{"formula": "Cr2PI", "sg": "Pmn21", "xc": "DFT (PBE)", "E_f [eV atom⁻¹]": 0.00}